Relaxed structures from a DFT study of interstitial Ti in Ge4SeS3 (P-1)

They can include metastable forms and reference structures, such as a clean host or a free molecule. Learned potentials proposed many of the starting structures, and made any amorphous part.

A periodic cell (Ge32S24Se8Ti, charge +3, atomic moments summing to 0.8 μB), relaxed in r2SCAN+rVV10 with forces of up to 0.17 eV/Å left:
65
Lattice="2.3529 -11.3034 -0.0003 -11.5463 -0.0593 -0.0006 -3.515 2.8268 -10.6645" pbc="T T T"
Ge -1.484 -7.523 -10.161
Ge -10.15 -4.129 -10.221
Ge -6.771 -7.447 -9.445
Ge -7.867 -1.757 -9.364
Ge -2.304 -1.702 -9.353
Ge -4.599 -4.574 -9.302
Ge -11.422 0.919 -9.336
Ge -5.627 0.927 -9.304
S -3.514 -7.953 -9.176
S -12.884 -5.016 -9.203
S -10.285 -2.077 -9.213
Ti -10.815 -6.436 -9.053
S -6.97 -5.031 -9.082
S -13.832 0.641 -9.085
S -9.069 -7.999 -9.044
S -4.657 -2.156 -9.012
S -7.999 0.608 -9.038
S -9.885 -5.162 -7.104
Se -0.511 -7.671 -7.049
S -4.094 -5.001 -6.983
S -10.868 0.525 -6.977
Se -6.308 -7.853 -6.943
Se -7.526 -2.21 -6.879
Se -1.736 -2.095 -6.926
S -5.106 0.673 -6.948
Ge -1.717 -4.623 -6.782
Ge -3.803 -7.403 -6.73
Ge -7.492 -4.777 -6.742
Ge -10.744 -1.896 -6.743
Ge -8.503 0.935 -6.679
Ge -2.708 1.092 -6.723
Ge -4.999 -1.748 -6.629
Ge -9.934 -7.2 -5.844
Ge -4.049 -9.557 -4.044
Ge -5.329 -3.831 -3.983
Ge -8.78 -1.195 -4.036
Ge -3.104 -1.055 -3.975
Ge -1.924 -6.735 -3.942
Ge -11.08 -3.872 -3.926
Ge -9.814 -9.565 -3.811
Ge -7.633 -6.831 -3.803
Se -5.152 -6.403 -3.705
S -2.948 -3.466 -3.683
Se -12.101 -0.754 -3.722
Se -6.298 -0.76 -3.708
S -1.703 -9.131 -3.645
S -8.689 -3.591 -3.619
Se -10.978 -6.375 -3.537
S -7.461 -9.203 -3.426
S -4.515 -9.21 -1.585
S -5.75 -3.537 -1.601
S -9.199 -0.762 -1.581
S -3.449 -0.671 -1.593
S -2.347 -6.271 -1.534
S -0.054 -3.453 -1.526
S 1.139 -9.177 -1.423
S -8.034 -6.311 -1.384
Ge -1.327 -9.586 -1.256
Ge -4.613 -6.824 -1.32
Ge -2.507 -3.797 -1.307
Ge -11.554 -1.163 -1.316
Ge -6.785 -9.738 -1.188
Ge -8.138 -3.787 -1.245
Ge -5.789 -1.133 -1.194
Ge 1.209 -6.781 -0.602

A periodic cell (Ge32S24Se8Ti, charge +4), relaxed in r2SCAN+rVV10 with forces of up to 0.16 eV/Å left:
65
Lattice="2.3529 -11.3034 -0.0003 -11.5463 -0.0593 -0.0006 -3.515 2.8268 -10.6645" pbc="T T T"
Ge -10.24 -4.073 -10.277
Ge -1.513 -7.554 -10.233
Ge -6.766 -7.413 -9.364
Ge -7.891 -1.756 -9.361
Ge -2.307 -1.726 -9.382
Ge -4.547 -4.579 -9.313
Ge -11.468 0.887 -9.327
Ge -5.645 0.921 -9.303
S -3.515 -7.95 -9.188
S -10.319 -2.058 -9.216
Ti -10.944 -6.36 -9.079
S -12.82 -4.984 -9.13
S -6.929 -5.016 -9.063
S -13.86 0.63 -9.072
S -4.662 -2.168 -9.019
S -8.017 0.614 -9.035
S -9.143 -7.97 -8.913
S -9.849 -5.204 -7.161
Se -0.501 -7.658 -7.047
S -4.053 -5.002 -6.968
S -10.875 0.518 -6.976
Se -6.255 -7.854 -6.894
Se -7.55 -2.204 -6.876
Se -1.766 -2.066 -6.911
S -5.137 0.67 -6.946
Ge -3.74 -7.386 -6.727
Ge -7.467 -4.744 -6.74
Ge -1.69 -4.581 -6.684
Ge -10.784 -1.893 -6.73
Ge -8.493 0.914 -6.675
Ge -2.756 1.078 -6.724
Ge -5.013 -1.756 -6.638
Ge -9.656 -7.441 -6.444
Ge -4.085 -9.56 -4.009
Ge -5.342 -3.836 -3.981
Ge -8.799 -1.18 -4.028
Ge -3.125 -1.07 -3.964
Ge -9.834 -9.569 -3.853
Ge -7.643 -6.841 -3.856
Ge -1.919 -6.743 -3.895
Ge -11.109 -3.899 -3.895
Se -5.172 -6.405 -3.683
S -2.963 -3.478 -3.671
Se -12.116 -0.761 -3.694
Se -6.32 -0.76 -3.697
S -1.735 -9.139 -3.611
S -8.718 -3.577 -3.627
Se -10.974 -6.4 -3.518
S -7.485 -9.21 -3.381
S -5.779 -3.538 -1.602
S -3.471 -0.685 -1.584
S -4.557 -9.206 -1.536
S 1.086 -9.157 -1.46
S -8.108 -6.271 -1.452
S -2.401 -6.278 -1.492
S -0.079 -3.436 -1.492
S -9.217 -0.748 -1.544
Ge -4.66 -6.824 -1.306
Ge -8.173 -3.763 -1.274
Ge -2.547 -3.795 -1.288
Ge -11.562 -1.16 -1.313
Ge -6.819 -9.73 -1.17
Ge -1.363 -9.609 -1.248
Ge -5.818 -1.142 -1.187
Ge 1.042 -6.707 -0.965

A periodic cell (Ge32S24Se8Ti, charge +3, atomic moments summing to 0.8 μB), relaxed in r2SCAN+rVV10 with forces of up to 0.15 eV/Å left:
65
Lattice="2.3529 -11.3034 -0.0003 -11.5463 -0.0593 -0.0006 -3.515 2.8268 -10.6645" pbc="T T T"
Ge -10.203 -4.105 -10.255
Ge -1.577 -7.294 -10.061
Ge -6.783 -7.448 -9.373
Ge -7.874 -1.754 -9.375
Ge -2.285 -1.75 -9.387
Ge -4.597 -4.59 -9.314
Ge -11.442 0.906 -9.305
Ge -5.632 0.975 -9.322
S -12.943 -5.005 -9.205
S -10.301 -2.074 -9.217
S -3.58 -7.902 -9.138
Ti -10.842 -6.385 -9.09
S -6.982 -5.035 -9.072
S -13.834 0.602 -9.081
S -4.653 -2.168 -9.03
S -8.004 0.615 -9.041
S -9.096 -7.992 -8.872
Se -0.525 -7.695 -7.071
S -9.895 -5.159 -7.137
S -4.123 -4.99 -6.967
S -10.864 0.491 -6.963
S -5.12 0.675 -6.967
Se -6.305 -7.87 -6.884
Se -7.534 -2.2 -6.889
Se -1.741 -2.122 -6.93
Ge -1.732 -4.656 -6.763
Ge -3.82 -7.378 -6.689
Ge -7.495 -4.747 -6.746
Ge -10.761 -1.926 -6.726
Ge -5 -1.75 -6.653
Ge -8.489 0.902 -6.674
Ge -2.731 1.065 -6.737
Ge -9.757 -7.366 -6.284
Ge -4.077 -9.554 -4.033
Ge -5.334 -3.825 -3.973
Ge -8.81 -1.168 -3.983
Ge -3.101 -1.067 -3.962
Ge -9.825 -9.608 -3.859
Ge -1.899 -6.74 -3.928
Ge -11.093 -3.907 -3.913
Ge -7.637 -6.838 -3.839
S -1.727 -9.142 -3.655
Se -5.162 -6.395 -3.69
S -2.958 -3.476 -3.668
Se -12.103 -0.788 -3.707
Se -6.317 -0.754 -3.708
Se -10.946 -6.416 -3.573
S -8.706 -3.569 -3.618
S -7.481 -9.212 -3.397
S -4.541 -9.213 -1.569
S -5.773 -3.528 -1.596
S -3.468 -0.662 -1.581
S 1.071 -9.142 -1.473
S -2.364 -6.286 -1.518
S -0.06 -3.473 -1.536
S -9.204 -0.754 -1.541
S -8.083 -6.283 -1.439
Ge -1.374 -9.578 -1.278
Ge -4.633 -6.829 -1.311
Ge -8.162 -3.768 -1.26
Ge -2.49 -3.811 -1.295
Ge -6.812 -9.743 -1.18
Ge -11.604 -1.156 -1.248
Ge -5.812 -1.124 -1.196
Ge 1.068 -6.703 -0.944

A periodic cell (Ge32S24Se8Ti, charge +2), relaxed in r2SCAN+rVV10 with forces of up to 0.17 eV/Å left:
65
Lattice="2.3529 -11.3034 -0.0003 -11.5463 -0.0593 -0.0006 -3.515 2.8268 -10.6645" pbc="T T T"
Ti -8.474 -5.967 -10.263
Ge -7.391 -8.267 -9.407
Ge -1.071 -7.43 -9.378
Ge -4.622 -4.527 -9.414
Ge -13.751 -1.753 -9.397
Ge -5.637 1.028 -9.363
Ge -7.911 -1.918 -9.337
Ge -11.169 0.749 -9.3
S -3.497 -7.864 -9.146
S -9.657 -7.574 -9.051
Ge -10.371 -4.576 -9.06
S -4.61 -2.133 -9.052
S -12.67 -5.029 -9.043
S -10.353 -2.239 -9.024
S -7.962 0.543 -9.019
S -13.699 0.648 -9.037
S -7.024 -4.803 -8.916
S -4.065 -5.01 -7.066
Se -6.477 -7.834 -7.044
Se -0.725 -7.761 -6.859
Se -1.749 -2.105 -6.894
S -10.843 0.564 -6.949
S -5.035 0.604 -6.918
Ge -3.965 -7.409 -6.841
S -9.932 -4.915 -6.771
Se -7.519 -2.097 -6.828
Ge -1.708 -4.63 -6.656
Ge -4.955 -1.847 -6.653
Ge -8.492 0.987 -6.657
Ge -2.625 1.026 -6.686
Ge -9.808 -7.334 -6.581
Ge -10.775 -1.833 -6.612
Ge -7.526 -4.592 -6.465
Ge -3.745 -9.733 -4.705
Ge -9.949 -9.521 -3.963
Ge -1.916 -6.77 -3.978
Ge -5.299 -3.856 -3.995
Ge -8.844 -1.073 -4
Ge -3.055 -1.092 -3.972
Ge -7.734 -6.714 -3.927
Ge -11.134 -3.841 -3.935
Se -5.2 -6.412 -3.774
Se -6.296 -0.817 -3.847
S -1.596 -9.172 -3.718
S -7.536 -9.125 -3.675
Se -10.982 -6.37 -3.697
S -8.737 -3.476 -3.682
S -2.925 -3.495 -3.673
Se -12.104 -0.732 -3.737
S -4.562 -9.181 -1.827
S 1.17 -9.126 -1.597
S -8.099 -6.293 -1.572
S -2.332 -6.287 -1.589
S -5.777 -3.55 -1.637
S -0.006 -3.458 -1.567
S -3.448 -0.691 -1.6
S -9.232 -0.637 -1.606
Ge -7.021 -9.575 -1.443
Ge -4.668 -6.626 -1.372
Ge -5.814 -1.111 -1.361
Ge -1.242 -9.568 -1.318
Ge -8.187 -3.868 -1.322
Ge -2.407 -3.844 -1.309
Ge -10.46 -6.769 -1.219
Ge -11.612 -1.099 -1.243

A periodic cell (Ge32S24Se8Ti, charge +2), relaxed in r2SCAN+rVV10:
65
Lattice="2.3529 -11.3034 -0.0003 -11.5463 -0.0593 -0.0006 -3.515 2.8268 -10.6645" pbc="T T T"
Ge -4.676 -4.461 -9.792
Ge -6.889 -7.464 -9.379
Ge -8.045 -1.831 -9.385
Ge -2.264 -1.681 -9.404
Ge -11.505 1.034 -9.372
Ge -10.262 -4.619 -9.312
Ge -5.737 0.936 -9.349
S -9.309 -7.849 -9.106
S -6.943 -5.024 -9.121
S -10.392 -2.216 -9.069
S -4.656 -2.147 -9.119
S -8.102 0.542 -9.073
S -13.899 0.701 -9.11
S -3.868 -8.101 -8.881
S -12.634 -4.691 -8.896
Ti -2.229 -6.64 -8.41
S -3.802 -5.174 -7.142
S -9.719 -5.047 -6.956
S -5.162 0.541 -6.991
S -10.927 0.616 -6.996
Se -0.699 -7.712 -6.887
Se -7.535 -2.172 -6.896
Se -1.82 -1.911 -6.853
Se -6.565 -7.79 -6.823
Ge -9.658 -7.424 -6.75
Ge -2.84 1.007 -6.751
Ge -7.349 -4.673 -6.695
Ge -5.008 -1.858 -6.71
Ge -10.795 -1.757 -6.71
Ge -8.576 0.965 -6.697
Ge -1.553 -4.367 -6.451
Ge -4.169 -7.38 -6.084
Ge -9.799 -9.549 -4.085
Ge -8.807 -1.143 -3.99
Ge -4.01 -9.568 -3.931
Ge -7.658 -6.845 -3.904
Ge -1.839 -6.77 -3.904
Ge -5.324 -3.883 -3.92
Ge -11.073 -3.828 -3.927
Ge -3.116 -1.063 -3.891
Se -6.295 -0.793 -3.762
S -1.612 -9.17 -3.729
Se -10.917 -6.362 -3.711
Se -12.112 -0.746 -3.704
S -7.488 -9.236 -3.558
Se -5.147 -6.427 -3.645
S -8.699 -3.537 -3.639
S -2.951 -3.484 -3.607
S 1.082 -9.03 -1.717
S -4.194 -9.348 -1.554
S -5.78 -3.576 -1.571
S -9.166 -0.754 -1.574
S -8.054 -6.362 -1.542
S -2.237 -6.297 -1.48
S -0.035 -3.449 -1.529
S -3.511 -0.622 -1.536
Ge -1.493 -9.524 -1.356
Ge -8.163 -3.933 -1.268
Ge -11.484 -1.109 -1.327
Ge -6.94 -9.67 -1.193
Ge -10.416 -6.666 -1.242
Ge -2.434 -3.839 -1.238
Ge -5.87 -1.151 -1.233
Ge -4.552 -7.006 -1.089
Ge -9.237 -10.148 -0.064

A periodic cell (Ge32S24Se8Ti, charge +1, atomic moments summing to 0.8 μB), relaxed in r2SCAN+rVV10 with forces of up to 0.11 eV/Å left:
65
Lattice="2.3529 -11.3034 -0.0003 -11.5463 -0.0593 -0.0006 -3.515 2.8268 -10.6645" pbc="T T T"
Ge -11.33 0.761 -9.464
Ge -6.786 -7.377 -9.434
Ge -1.155 -7.272 -9.436
Ge -4.565 -4.585 -9.369
Ge -2.301 -1.875 -9.399
Ge -8.271 -1.698 -9.441
Ge -5.733 1.078 -9.386
Ge -10.182 -4.46 -9.315
S -9.181 -7.859 -9.185
S -13.801 0.527 -9.169
S -3.457 -7.8 -9.087
S -12.612 -4.977 -9.082
S -4.7 -2.176 -9.083
S -10.688 -1.709 -9.144
S -8.114 0.733 -9.059
S -6.926 -4.983 -9.031
Se -0.577 -7.769 -7.021
S -9.743 -5.123 -7
S -3.95 -4.992 -7.017
S -5.202 0.679 -7.032
Se -6.351 -7.775 -6.922
Se -7.659 -2.135 -6.949
Se -1.845 -2.071 -6.898
S -10.921 0.685 -6.949
Ge -9.595 -7.473 -6.833
Ge -2.862 1.034 -6.771
Ge -3.835 -7.374 -6.684
Ge -7.392 -4.651 -6.651
Ge -1.596 -4.594 -6.69
Ge -10.85 -1.764 -6.747
Ge -5.117 -1.75 -6.729
Ge -8.484 1.023 -6.664
Ge -9.678 -9.75 -4.806
Ge -11.049 -3.976 -4.056
Ge -5.279 -3.854 -4.018
Ge -8.87 -1.266 -3.952
Ge -4.273 -9.518 -3.863
Ge -7.736 -6.831 -3.936
Ge -1.96 -6.748 -3.939
Ge -3.028 -1.021 -3.916
Se -10.973 -6.496 -3.754
Se -5.205 -6.395 -3.775
S -7.628 -9.274 -3.689
S -8.654 -3.672 -3.735
S -2.901 -3.457 -3.677
Se -12.058 -0.701 -3.683
Se -6.37 -0.727 -3.729
S -1.884 -9.136 -3.61
Ti -8.525 -10.406 -1.724
S 1.028 -9.081 -1.599
S -8.053 -6.411 -1.573
S -2.326 -6.274 -1.582
S -0.021 -3.673 -1.611
S -5.783 -3.531 -1.637
S -3.488 -0.669 -1.561
S -9.2 -0.918 -1.548
S -4.562 -9.045 -1.428
Ge -8.169 -3.973 -1.376
Ge -4.689 -6.63 -1.274
Ge -2.439 -3.878 -1.329
Ge -5.875 -1.115 -1.257
Ge -1.319 -9.582 -1.247
Ge -10.447 -6.752 -1.234
Ge -11.359 -1.586 -0.728
Ge -6.596 -9.297 -0.287

A periodic cell (Ge32S24Se8Ti, charge +1, atomic moments summing to 0.7 μB), relaxed in r2SCAN+rVV10 with forces of up to 0.12 eV/Å left:
65
Lattice="2.3529 -11.3034 -0.0003 -11.5463 -0.0593 -0.0006 -3.515 2.8268 -10.6645" pbc="T T T"
Ge -11.579 1.085 -9.69
Ge -12.571 -7.491 -9.386
Ge -6.808 -7.463 -9.409
Ge -4.548 -4.632 -9.369
Ge -2.309 -1.825 -9.357
Ge -5.536 1.049 -9.376
Ge -10.315 -4.642 -9.318
S -7.938 0.918 -9.336
S -9.196 -7.886 -9.094
S -3.372 -7.867 -9.091
S -6.915 -5.015 -9.089
S -4.727 -2.202 -9.102
S -13.85 0.567 -9.08
S -12.674 -5.118 -9.045
S -10.81 -2.382 -8.768
Ti -9.094 -0.806 -8.393
S -10.81 0.439 -7.051
S -9.732 -5.147 -6.985
S -4.001 -5.092 -7.003
S -5.142 0.621 -6.985
Se -6.331 -7.842 -6.891
Se -0.537 -7.81 -6.897
Se -7.653 -2.11 -6.882
Se -2.046 -2.15 -6.799
Ge -9.564 -7.541 -6.69
Ge -3.814 -7.486 -6.721
Ge -7.4 -4.675 -6.738
Ge -1.67 -4.699 -6.674
Ge -5.089 -1.767 -6.747
Ge -2.761 0.981 -6.664
Ge -11.125 -1.941 -6.327
Ge -8.614 1.003 -6.241
Ge -5.235 -3.861 -4.081
Ge -1.838 -6.742 -3.979
Ge -9.896 -9.597 -3.887
Ge -4.108 -9.458 -3.926
Ge -7.684 -6.741 -3.887
Ge -10.957 -3.939 -3.92
Ge -8.76 -1.125 -3.932
Ge -3.022 -1.138 -3.946
Se -10.863 -6.481 -3.761
Se -5.14 -6.371 -3.742
S -8.558 -3.536 -3.741
Se -6.284 -0.681 -3.718
S -7.534 -9.156 -3.564
S -1.734 -9.135 -3.647
S -2.919 -3.532 -3.564
Se -12.054 -0.829 -3.638
S -5.861 -3.415 -1.726
S -2.192 -6.348 -1.584
S -3.423 -0.649 -1.606
S 1.194 -9.184 -1.549
S -4.591 -9.144 -1.539
S -8.091 -6.272 -1.529
S -11.083 -3.722 -1.539
S -9.148 -0.671 -1.49
Ge -8.437 -3.862 -1.355
Ge -1.195 -9.546 -1.286
Ge -4.518 -6.722 -1.332
Ge -6.975 -9.536 -1.202
Ge -10.451 -6.81 -1.24
Ge -2.343 -3.944 -1.217
Ge -5.774 -1.004 -1.242
Ge -11.476 -1.369 -1.144
Ge -4.592 -4.378 -0.022

A periodic cell (Ge32S24Se8Ti, charge +1, atomic moments summing to 2.1 μB), relaxed in r2SCAN+rVV10 with forces of up to 0.14 eV/Å left:
65
Lattice="2.3529 -11.3034 -0.0003 -11.5463 -0.0593 -0.0006 -3.515 2.8268 -10.6645" pbc="T T T"
Ge -11.493 1.017 -9.574
Ge -1.215 -7.278 -9.455
Ge -6.806 -7.383 -9.442
Ge -8.005 -1.767 -9.433
Ge -2.245 -1.837 -9.427
Ge -5.716 1.107 -9.356
Ge -4.554 -4.593 -9.337
Ge -10.333 -4.522 -9.293
S -9.262 -7.841 -9.167
S -13.877 0.601 -9.168
S -3.536 -7.787 -9.056
S -4.629 -2.171 -9.072
S -10.422 -2.084 -9.107
S -8.076 0.655 -9.078
S -6.941 -4.993 -9.034
S -12.722 -4.946 -9.043
S -10.9 0.627 -7.066
Se -0.638 -7.715 -6.964
S -9.818 -4.99 -6.96
S -4.028 -4.974 -6.967
S -5.207 0.692 -7.004
Se -6.387 -7.803 -6.928
Se -7.519 -2.139 -6.927
Se -1.759 -2.048 -6.92
Ge -9.709 -7.367 -6.7
Ge -7.401 -4.662 -6.66
Ge -10.773 -1.79 -6.71
Ge -5 -1.739 -6.704
Ge -8.486 0.995 -6.694
Ge -2.867 1.102 -6.714
Ge -3.891 -7.374 -6.64
Ge -1.663 -4.574 -6.637
Ge -9.625 -9.783 -4.915
Ge -11.034 -3.934 -4.048
Ge -5.31 -3.876 -3.994
Ge -4.197 -9.537 -3.933
Ge -7.744 -6.867 -3.941
Ge -1.964 -6.736 -3.948
Ge -8.828 -1.238 -3.93
Ge -3.062 -1.01 -3.939
Se -10.98 -6.461 -3.752
S -7.61 -9.303 -3.73
Se -5.215 -6.423 -3.748
S -8.648 -3.647 -3.693
S -2.928 -3.446 -3.691
Se -6.313 -0.759 -3.733
Se -12.085 -0.69 -3.745
S -1.825 -9.13 -3.641
Ti -8.632 -10.471 -1.808
S -8.087 -6.45 -1.575
S -2.341 -6.273 -1.587
S -5.76 -3.552 -1.613
S -0.017 -3.634 -1.605
S -3.443 -0.649 -1.568
S -4.56 -9.101 -1.495
S 1.02 -9.028 -1.527
S -9.14 -0.893 -1.505
Ge -1.318 -9.555 -1.257
Ge -4.695 -6.682 -1.257
Ge -8.15 -4.01 -1.331
Ge -2.454 -3.87 -1.345
Ge -5.817 -1.128 -1.262
Ge -10.475 -6.722 -1.218
Ge -11.4 -1.558 -0.737
Ge -6.635 -9.371 -0.466

A periodic cell (Ge32S24Se8Ti), relaxed in r2SCAN+rVV10 with forces of up to 0.17 eV/Å left:
65
Lattice="2.3529 -11.3034 -0.0003 -11.5463 -0.0593 -0.0006 -3.515 2.8268 -10.6645" pbc="T T T"
Ge -6.95 -7.371 -10.359
Ge -11.632 1.1 -10.398
Ge -4.516 -4.637 -9.364
Ge -2.24 -1.797 -9.441
Ge -8.123 -1.649 -9.4
Ge -5.84 1.098 -9.358
Ge -1.094 -7.45 -9.309
Ge -10.25 -4.638 -9.265
S -6.876 -5.048 -9.169
S -13.832 0.536 -9.231
S -3.553 -7.815 -9.058
S -4.614 -2.216 -9.102
S -10.451 -2.14 -9.071
S -9.777 -7.465 -8.971
S -12.651 -5.083 -9.031
S -8.262 0.793 -8.912
Ti -8.111 -8.826 -8.417
S -3.988 -5.026 -6.967
Se -7.508 -2.155 -6.952
S -5.141 0.62 -7.046
S -9.793 -4.886 -6.865
Se -1.731 -2.121 -6.913
S -10.938 0.675 -6.883
Se -6.447 -7.774 -6.823
Se -0.769 -7.792 -6.768
Ge -7.353 -4.702 -6.792
Ge -5.004 -1.776 -6.764
Ge -2.743 0.972 -6.827
Ge -3.886 -7.423 -6.693
Ge -1.611 -4.649 -6.658
Ge -10.769 -1.771 -6.707
Ge -9.859 -7.271 -6.5
Ge -8.594 1.024 -6.422
Ge -9.828 -9.587 -3.961
Ge -5.258 -3.926 -3.976
Ge -3.003 -1.124 -3.984
Ge -7.6 -6.803 -3.91
Ge -11.036 -3.93 -3.887
Ge -4.107 -9.501 -3.828
Ge -1.844 -6.798 -3.844
Ge -8.873 -1.112 -3.838
Se -6.342 -0.74 -3.759
S -7.437 -9.234 -3.704
Se -5.072 -6.435 -3.682
S -2.904 -3.527 -3.659
Se -12.044 -0.824 -3.718
Se -10.863 -6.461 -3.631
S -1.782 -9.191 -3.456
S -8.683 -3.457 -3.511
S 1.443 -9.313 -1.577
S -5.719 -3.563 -1.573
S -3.396 -0.755 -1.586
S -4.749 -9.133 -1.47
S -7.845 -6.66 -1.516
S -2.251 -6.326 -1.505
S -0.003 -3.53 -1.546
S -9.336 -0.572 -1.485
Ge -5.743 -1.185 -1.388
Ge -7.363 -9.269 -1.286
Ge -2.388 -3.906 -1.268
Ge -8.118 -3.953 -1.167
Ge -0.159 -1.116 -1.178
Ge -1.202 -9.659 -1.082
Ge -10.207 -6.991 -1.148
Ge -4.626 -6.681 -1.141

A periodic cell (Ge32S24Se8Ti), relaxed in r2SCAN+rVV10:
65
Lattice="2.3529 -11.3034 -0.0003 -11.5463 -0.0593 -0.0006 -3.515 2.8268 -10.6645" pbc="T T T"
Ti -8.683 -5.936 -10.468
Ge -6.679 -7.485 -10.246
Ge -5.7 1.059 -9.453
Ge -4.817 -4.559 -9.385
Ge -2.296 -1.749 -9.428
Ge -11.573 1.274 -9.43
Ge -12.537 -7.535 -9.334
Ge -7.94 -1.92 -9.338
S -3.434 -7.809 -9.173
S -8.08 0.614 -9.185
Ge -10.439 -4.546 -9.058
S -4.681 -2.162 -9.055
S -13.89 0.609 -9.073
S -9.663 -7.641 -9.045
S -12.714 -5.062 -9.015
S -7.257 -4.625 -8.99
S -10.403 -2.216 -9.034
Se -6.502 -7.704 -7.516
S -4.127 -5 -7.052
S -10.994 0.724 -7.094
S -5.165 0.64 -6.988
Ge -4.079 -7.413 -6.862
Se -1.802 -2.105 -6.925
Ge -8.64 1.189 -6.872
Se -0.74 -7.779 -6.816
S -9.966 -4.931 -6.774
Se -7.593 -1.996 -6.816
Ge -10.853 -1.667 -6.658
Ge -2.802 0.997 -6.662
Ge -9.773 -7.361 -6.627
Ge -7.56 -4.56 -6.585
Ge -1.77 -4.636 -6.638
Ge -5.05 -1.746 -6.634
Ge -3.806 -9.737 -4.269
Ge -9.804 -9.579 -3.97
Ge -7.669 -6.77 -4.023
Ge -1.908 -6.895 -3.899
Se -5.156 -6.52 -3.883
Ge -5.248 -3.924 -3.947
Ge -8.708 -1.09 -3.891
Ge -3.098 -1.065 -3.861
S -7.373 -9.179 -3.816
Ge -11.032 -3.925 -3.844
Se -12.085 -0.799 -3.772
S -2.881 -3.495 -3.684
S -1.574 -9.237 -3.553
Se -10.96 -6.479 -3.62
S -8.64 -3.502 -3.567
Se -6.218 -0.863 -3.574
S -4.384 -9.327 -1.826
S -8.073 -6.36 -1.615
Ge -7.295 -9.508 -1.477
S -9.766 -9.344 -1.539
S -2.442 -6.262 -1.545
S -5.536 -4.082 -1.531
S 0.013 -3.516 -1.523
S -3.301 -0.751 -1.47
S -9.329 -0.582 -1.544
Ge -4.822 -6.476 -1.405
Ge -2.408 -3.858 -1.318
Ge -11.659 -1.145 -1.251
Ge -10.355 -6.993 -1.166
Ge -7.978 -3.998 -1.244
Ge -1.051 -9.648 -0.921
Ge -5.616 -1.289 -0.769

A periodic cell (Ge32S24Se8Ti, charge -1, atomic moments summing to 0.7 μB), relaxed in r2SCAN+rVV10 with forces of up to 0.12 eV/Å left:
65
Lattice="2.3529 -11.3034 -0.0003 -11.5463 -0.0593 -0.0006 -3.515 2.8268 -10.6645" pbc="T T T"
Ge -7.26 -7.595 -10.371
Ge -4.438 -4.067 -10.402
Ge -1.142 -7.326 -9.501
Ge -2.222 -1.711 -9.381
Ge -5.769 1.05 -9.417
Ge -7.856 -2.044 -9.338
Ge -11.452 0.958 -9.343
Ti -5.365 -6.192 -9.211
Ge -10.185 -4.783 -9.234
S -4.603 -2.034 -9.172
S -9.272 -7.96 -9.148
S -3.492 -7.81 -9.052
S -12.742 -5.012 -9.111
S -10.284 -2.355 -9.074
S -13.831 0.608 -9.064
S -8.091 0.622 -9.136
S -7.309 -4.682 -8.981
S -4.159 -5.074 -7.163
Se -6.366 -7.649 -7.1
Se -0.581 -7.794 -6.962
S -10.88 0.586 -7.007
S -5.141 0.626 -7.022
Se -1.741 -2.139 -6.91
S -9.934 -5.066 -6.849
Ge -1.778 -4.701 -6.798
Se -7.558 -2.023 -6.799
Ge -8.503 1.09 -6.831
Ge -9.616 -7.458 -6.704
Ge -7.502 -4.628 -6.654
Ge -10.729 -1.83 -6.726
Ge -5.027 -1.777 -6.718
Ge -2.795 1.01 -6.703
Ge -3.981 -7.33 -6.47
Ge -7.525 -6.862 -3.991
Ge -5.199 -3.982 -4.034
Ge -9.896 -9.537 -3.911
Ge -1.8 -6.745 -3.854
Se -4.947 -6.546 -3.879
Ge -10.947 -3.946 -3.945
Ge -8.78 -1.24 -3.896
Ge -3.087 -1.092 -3.902
Ge -4.125 -9.571 -3.808
S -7.507 -9.285 -3.694
S -2.827 -3.487 -3.695
Se -12.141 -0.75 -3.681
Se -10.85 -6.443 -3.582
S -8.573 -3.633 -3.59
Se -6.307 -0.764 -3.577
S -1.744 -9.147 -3.431
S -5.48 -3.986 -1.658
S -7.521 -6.589 -1.622
S -2.335 -6.188 -1.553
S 0.063 -3.504 -1.588
S -9.221 -0.775 -1.554
S -4.73 -9.157 -1.499
S 1.184 -9.101 -1.5
S -3.504 -0.666 -1.482
Ge -7.097 -9.655 -1.301
Ge -5.048 -6.433 -1.273
Ge -7.854 -4.211 -1.27
Ge -2.348 -3.773 -1.323
Ge -1.086 -9.64 -1.181
Ge -11.571 -1.177 -1.196
Ge -5.914 -1.295 -1.057
Ge -10.278 -6.637 -1.035
